monoclinic hafnia (P2₁/c, No. 14), vanadium substitutional on Hf, charge -1, spin 1, about C1 symmetry, nucleus: O with 2 Hf at 2.02 to 2.08 Å and 1 V at 2.05 Å, 2.05 Å from the atom with the most spin by r²SCAN on HSE06 geometries (remark: in a test radical the isotropic part was over 25% off the all-electron value) -> isotropic ¹⁷O hyperfine coupling a 0.88 MHz, axial ¹⁷O hyperfine coupling b (A∥ = a + 2b) -1.38 MHz
alpha-Al2O3 (R-3c), Ge on Al's site next to N on O's site, charge -1, spin 1/2, about C1 symmetry, nucleus: O with 3 Al at 1.79 to 1.91 Å, 2.39 Å from the atom with the most spin by hybrid DFT (HSE06) (remark: this charge is never the stable one) -> isotropic ¹⁷O hyperfine coupling a -82.9 MHz, axial ¹⁷O hyperfine coupling b (A∥ = a + 2b) -14.1 MHz, quadrupole coupling eQVzz/h of ¹⁷O 2.73 MHz, field-gradient asymmetry η 0.68, net spin on the atom (in its Voronoi cell) 0.095 electrons, net s spin on the atom (in its PAW sphere) 0.009 electrons
baddeleyite (zirconium dioxide), interstitial F atom next to a Nb substitutional on Zr, charge +1, spin 1/2, about C1 symmetry, nucleus: O with 1 F at 2.11 Å, 3 Zr at 2.20 to 2.25 Å and 1 O at 2.25 Å, with the most spin by r²SCAN on HSE06 geometries (remark: a lower, rearranged state exists; in a test radical the isotropic part was over 25% off the all-electron value) -> isotropic ¹⁷O hyperfine coupling a -103 MHz, axial ¹⁷O hyperfine coupling b (A∥ = a + 2b) -111 MHz